1. monoclinic ZrO2, nearest-neighbor Sc_Zr–F_O pair, charge +1, spin 1/2, on the O site with 3 Zr at a mean 2.09 Å, about C1 symmetry, nucleus: O with 3 Zr at 2.05 to 2.17 Å, 2.74 Å from the atom with the most spin: HSE06 principal ¹⁷O hyperfine value (smallest in size) 0.86 MHz, principal ¹⁷O hyperfine value (middle in size) 1.05 MHz, principal ¹⁷O hyperfine value (largest in size) -20.0 MHz, core-polarization part of the isotropic ¹⁷O hyperfine coupling 5.83 MHz
2. monoclinic HfO2, nearest-neighbor W_Hf–Sr_Hf pair, charge -2, spin 1, about C1 symmetry, nucleus: O with 2 Hf at 2.04 to 2.09 Å and 1 W at 2.08 Å, 2.08 Å from the atom with the most spin: HSE06 principal ¹⁷O hyperfine value (smallest in size) -2.27 MHz, principal ¹⁷O hyperfine value (middle in size) 2.84 MHz, principal ¹⁷O hyperfine value (largest in size) 7.45 MHz, core-polarization part of the isotropic ¹⁷O hyperfine coupling 1.90 MHz
3. α-Al2O3, Ir_Al, charge -1, spin 1/2, about C1 symmetry, nucleus: O with 3 Al at 1.78 to 1.93 Å and 1 Ir at 2.27 Å, 2.27 Å from the atom with the most spin: HSE06 principal ¹⁷O hyperfine value (smallest in size) -89.9 MHz, principal ¹⁷O hyperfine value (middle in size) -90.1 MHz, principal ¹⁷O hyperfine value (largest in size) -150 MHz, core-polarization part of the isotropic ¹⁷O hyperfine coupling 15.2 MHz
4. monoclinic Ga2O3, nearest-neighbor Hf_Ga–Ca_Ga pair, charge +1, spin 1/2, on the Ga site with 6 O at a mean 2.00 Å and the Ga site with 6 O at a mean 2.00 Å, about C1 symmetry, nucleus: O with 2 Ga at 1.91 to 2.07 Å and 1 Ca at 2.29 Å, with the most spin: HSE06 principal ¹⁷O hyperfine value (smallest in size) 68.5 MHz, principal ¹⁷O hyperfine value (middle in size) 71.7 MHz, principal ¹⁷O hyperfine value (largest in size) -306 MHz, core-polarization part of the isotropic ¹⁷O hyperfine coupling 106 MHz
5. ordered Hf0.5Zr0.5O2 (Pc, no. 7), nearest-neighbor Y_Hf–C_O pair, polar orthorhombic phase, Hf and Zr in alternate (001) planes, charge 0, spin 1/2, on the O site with 2 Hf and 2 Zr at a mean 2.19 Å, about C1 symmetry, nucleus: O with 2 Zr at 2.03 to 2.17 Å and 1 Hf at 2.11 Å, 2.69 Å from the atom with the most spin: HSE06 (remark: this charge is never the stable one) principal ¹⁷O hyperfine value (smallest in size) -6.93 MHz, principal ¹⁷O hyperfine value (middle in size) -7.02 MHz, principal ¹⁷O hyperfine value (largest in size) -22.4 MHz, core-polarization part of the isotropic ¹⁷O hyperfine coupling 3.90 MHz